Simulation summary

DFT (r2SCAN) run on monoclinic HfO2 (space group P21/c), Ni_Hf center, most stable geometry for each charge state (remark: the spin is unsure; the supercell may bias an open shell's anisotropy; not checked against measurements) finished: lowest eigenvalue of the elastic dipole tensor in charge state -1, with the Fermi level at the VBM (positive for lattice expansion) = -9.1 eV, intermediate principal component of the defect elastic dipole in charge state -1, Fermi energy at the valence-band maximum, positive for a defect that expands the host = -1.3 eV, largest principal elastic dipole component, q = -1, Fermi level referenced to and set at the VBM (positive sign for lattice dilation) = 0.8 eV
PBEsol ΔSCF on r2SCAN geometries run on rutile GeO2 (space group P42/mnm), N on O's site next to interstitial H, charge 0, atom: N with 1 H at 1.02 Å, 3 Ge at 1.92 to 1.93 Å and 1 O at 2.49 Å, part of the defect (remark: such values missed their lab check) finished: N 1s core-level binding energy shift relative to substitutional N on the O site in charge state -1 = 2.06 eV
RPBE run on L12 Pt3Ag (space group Pm-3m) (remark: not checked against measurements) finished: e-ph coupling constant = 0.400, transport lambda from the Eliashberg transport spectral function, 2∫α²_trF(ω)/ω dω = 0.374, logarithmically averaged phonon energy ħω_log = 10.2 meV
PBEsol on rescaled r2SCAN geometries run on orthorhombic IrSi (space group Pnma), bound H–vacancy pair, with the vacancy on the Ir site,, H coordinated by 1 Ir and 1 Si, vacancy formation energy included, H referenced to H2 gas and removed Ir to elemental Ir (remark: not checked against measurements) finished: solution energy E_sol excluding zero-point energy = 1.67 eV, solution energy including r2SCAN zero-point energy = 1.74 eV
r2SCAN + Boltzmann transport with a constant mean free path run on monoclinic BaAu2Sb2 (space group P21/m), r2SCAN-optimized geometry with lattice parameters b < a < c (remark: this method missed its lab check; without dispersion, so weakly bound layers or chains may lie too far apart; so anisotropic that a polycrystal's value can lie far from the mean) finished: nH(295 K) from the magnitude of the mean Hall coefficient = 1.82 ×10²² cm⁻³, μH(295 K) per nm of mean free path = 1.45 cm2/V·s
r2SCAN-D4//PBE0-D3(BJ) run on gas-phase reaction Ga(Me-amd)3 + H2O → Ga(OH)(Me-amd)2 + HMe-amd, Me-amd: N,N'-dimethylacetamidinato (remark: not checked against measurements) finished: reaction enthalpy ΔHr at T = 298 K = 3.6 kJ mol⁻¹
DFT (PBEsol) run on Si self-diffusion along the Σ9 (221)[1-10] symmetric tilt grain boundary in diamond-cubic Si, defect charge 0 (remark: not checked against measurements; a lower path may exist) finished: self-interstitial migration barrier along [1-10] (Si) = 0.44 eV, self-interstitial migration barrier along [11-4] (Si) = 1.31 eV
LAK on r2SCAN geometries run on low-density a-InGaZnO4 model with ρ = 5.24 g·cm⁻³, H on metal at an O vacancy holding one H (charge +1) (remark: such values missed their lab check, which had only other elements; a learned potential made the glass; some sites aren't minima in HSE06; some sites include a lasting rearrangement of the glass) finished: size of the quadrupole coupling C_Q of ²H (mean over the 7 sites where it's bonded to 1 Ga and 1 Zn) = 0.084 MHz, size of the quadrupole coupling C_Q of ²H (mean over the 3 sites where it's bonded to 2 In) = 0.060 MHz, size of the quadrupole coupling C_Q of ²H (mean over the 7 sites where it's bonded to 1 In and 1 Zn) = 0.057 MHz
r2SCAN with semicore states run on amorphous 2:1:1 indium-gallium-zinc oxide, Zn atom (bonded to 4 O at 1.90 to 2.05 Å), quenched sample no. 2, free of defects (remark: such values missed their lab check; a learned potential made the glass; the sign means little, as η is near 1) finished: ⁶⁷Zn quadrupole coupling constant (C_Q) = -17.0 MHz
DD-r2SCAN run on α-Ge, Zn_i center, most stable geometry for each charge state finished: principal value of the isotropic elastic dipole tensor, P, for q = +2 and EF = E_VBM (positive = expansive) = 7.8 eV
transition-state theory on ωB97M-V//r2SCAN+rVV10 run on a-SiO2 with an OH site density of 4.1 sites/nm², Mo(CO)6 adsorbed on a full inhibitor layer of HCOOH (bound by HCOOH + OH* → CHO2* + H2O; 4.1 per nm²), less one molecule per cell,, surface cell area 1.45 nm², p = 10 Pa (remark: not checked against measurements; one patch of a glass that a learned potential made; the slab has a lower form; with estimated vibrations) finished: common logarithm of the fraction of sites occupied by the intact molecule at equilibrium at 250 °C, disregarding reactions = -4.2
rev-vdW-DF2 run on MoI3/Mo3Si(110) (Si-terminated) finished: ZPE change on adsorption = 0.02 eV, net atoms-in-molecules (AIM) charge of the adsorbate = -0.56 e, work function shift on adsorption at 1 adsorbate per 1.35 nm² = 0.22 eV, maximum harmonic vibrational wavenumber of the adsorbate = 227 1/cm
r2SCAN+rVV10 run on a-SiCN:H (21 at.% H, Si46N32C26H28), one He atom, guest in the most stable position of one cell, its centre 2.19 Å from the nearest atom of the empty glass, nearest guest–host pair He–H at 2.20 Å (remark: not checked against measurements; the glass is a bond-switching model) finished: insertion energy (from the gas phase, negative when bound) = -0.02 eV, zero-point energy correction to the solution energy = 0.03 eV
harmonic transition-state theory on rev-vdW-DF2 run on SiH2F2(ads) → SiH2F(ads) + F(ads) on Si-terminated tetragonal WSi2(112) (remark: this method missed its lab check on barriers) finished: log10 of the forward rate coefficient in s⁻¹ at 200 °C = 5.6, log10 of the forward rate coefficient in s⁻¹ at 300 °C = 6.5, log10 of the forward rate coefficient in s⁻¹ at 400 °C = 7.2, log10 of the backward rate constant in site⁻¹ s⁻¹ at 300 °C and unit coverages = -1.3, log10 of the reactive sticking coefficient at 300 °C = -6.6
r2SCAN+rVV10 run on gamma-InSe (space group R3m), interstitial Al (remark: the guest may have taken a host atom's site) finished: Bader charge on Al for defect charge state q = +1 = 1.98 e
DD-PBE0 on HSE06 geometries run on w-AlN, Si_N center, charge +2, spin 3/2, about C3v symmetry, nucleus: Al with 4 N at 1.86 to 1.90 Å, 4.9 Å from the atom with the most spin, mean of 6 alike (remark: the isotropic part lacks core polarization) finished: a_iso(²⁷Al) = 2.30 MHz, axial part b of the aluminum-27 hyperfine interaction (A∥ = A_iso + 2b) = 0.58 MHz
LAK ΔSCF on r2SCAN geometries run on a-HfO2 between ruthenium (0001) contacts, Ru atom (bonded to 9 Ru at 2.59 to 2.73 Å and 2 Hf at 3.15 to 3.27 Å; 2.2 Å from the defect's centre; in the electrode's outer plane) at an O vacancy (2.2 Å into the amorphous HfO2 from the electrode's outer plane) in a stack (remark: atoms' shifts narrowly missed their lab check; one small model of the interface; the stack has a lower, rebuilt form; includes a wider rearrangement of the stack) finished: Ru 3d binding energy relative to gas-phase RuO4 (solid referenced to the Fermi level, gas to the vacuum level) = -15.71 eV, Ru 3d XPS chemical shift from the mean line of the electrode interior in the defect-free stack = -0.46 eV
ωB97M-V/SMD//B3LYP-D4 with 12 explicit outer waters run on aqueous equilibrium [Zr(OH)2(H2O)6]²⁺ + Cl⁻ + H⁺ ⇌ [ZrCl(OH)(H2O)6]²⁺ + H2O (remark: not checked against measurements, and ωB97M-V/SMD's mean absolute error on binding constants is 1.8 log units) finished: log K value for the reaction at 25 °C = -1.2, standard free energy of reaction (ΔG°_r, 25 °C) = 6.8 kJ mol⁻¹
LAK on r2SCAN geometries run on amorphous Ga-Zn oxide (Ga:Zn = 1:2), O atom (bonded to 3 Ga at 1.84 to 2.00 Å), defect-free, quenched sample 1 (remark: such values missed their lab check; a learned potential made the glass) finished: C_Q(¹⁷O) = 4.39 MHz
transition-state theory on r2SCAN+rVV10 run on bare TiN(100) surface, reaction MoOCl4 → MoOCl3* + Cl* at a full inhibitor layer of butanethiol (bound by BuSH → C4H9S* + ½ H2; 5.6 per nm²), less one molecule per cell,, surface cell area 1.78 nm², p = 10 Pa (remark: not checked against measurements; from a constrained structure, not a true saddle; other bonds change too; the adsorbed precursor is ionized, so this holds only at about one per cell; the inhibitors move aside, over an unknown barrier; the product can fall back, so it assumes a further step that takes 1 s; the reference layer relaxed to a lower form; the top may be a constrained point on the way into the layer; with estimated vibrations) finished: log10 of the net rate per site in s⁻¹ at 250 °C, for this reaction in the absence of competing ones = 4.1, log10 of the net rate per site in s⁻¹ at 400 °C, for this reaction in the absence of competing ones = 0.5, log10 of the net rate per site in s⁻¹ at 550 °C, for this reaction in the absence of competing ones = -2.2
RPBE on rescaled rev-vdW-DF2 geometries run on Zn-substituted tetragonal MoSi2(112) (Si-terminated, one Si → Zn, site depth 2.5 Å) (remark: the same calculation in rev-vdW-DF2 missed its lab check on pure metals) finished: substitution energy of Zn for Si relative to bulk Zn and bulk Si = 1.16 eV, segregation energy E_seg with respect to the same type of site at a depth of 4.4 Å (negative if this site is favoured) = -0.08 eV
DFT (PBEsol) run on antipolar orthorhombic (Pbca) Hf0.5Zr0.5O2 with Ca on 3.12% of the cation sites and compensating vacancies on 1.56% of the O sites, clamped to the polar phase's (111) plane at -3% biaxial strain, in its own lowest orientation, one quasi-random Zr16Hf15CaO63 cell (remark: not checked against measurements) finished: smallest of the three pseudocubic lattice parameters = 4.966 Å, bpc (apc ≤ bpc ≤ cpc) = 5.035 Å, longest pseudocubic axis = 5.181 Å
DFT (r2SCAN) run on alpha-Al2O3 (space group R-3c), C on O's site next to interstitial H, charge +1 (remark: such values missed their lab check, which had only other elements) finished: aluminum 2p initial-state core-level shift (CLS) in binding energy with respect to the pristine crystal, for the one atom with the lower value among 2 inequivalent types 1.9 Å from the center of the defect = -0.02 eV, initial-state Al 2p core-level shift (CLS, binding-energy scale) from pristine bulk for one atom in the shell 1.9 Å from the defect center, higher in value of the shell's 2 site classes = 0.32 eV, defect-induced change in the 2p binding energy of one aluminum atom 2.4 Å from the center of the defect (initial-state model, relative to the perfect crystal) = 0.28 eV, defect-induced change in the 2p binding energy of one aluminum atom 2.7 Å from the center of the defect (initial-state model, relative to the perfect crystal) = 0.37 eV, defect-induced change in the 2p binding energy of one aluminum atom 2.8 Å from the center of the defect (initial-state model, relative to the perfect crystal) = 0.61 eV, defect-induced change in the 2p binding energy of one aluminum atom 2.9 Å from the center of the defect (initial-state model, relative to the perfect crystal) = 0.31 eV
HSE06 on r2SCAN+rVV10 geometries run on magnesium-doped ZnO, rocksalt phase, doping level 25% of cation sites, σ = 0, single SQS configuration, Zn36Mg12O48 (remark: not checked against measurements) finished: VBM position with the wurtzite VBM as zero, anion-aligned = 0.24 eV, lowest unoccupied level relative to that of the wurtzite phase, aligned at the anions = 0.52 eV